Within DFT-r2SCAN, NbIr2Co [P4/mmm] is found to have an incompressibility of 308 GPa.
C4Br4S3 [P-1] was studied in rVV10, where its incompressibility equals 15 GPa.